GGA-PBEsol predicts that WMo5 intermetallic [P2/m, monoclinic] (under uniaxial strain of -1.5% in the [100] direction) has a theoretical bandgap of 0.00 eV. GGA-PBE predicts that HfZr3C2N2 [Cm, monoclinic] (-1.5% biaxial strain parallel to (100)) has a theoretical bandgap of 0.00 eV.